## Ag$_{2}$LiF$_{4}$ (No. 227)
r2SCAN+D3(BJ) results
theoretical electronic band gap: 0.00 eV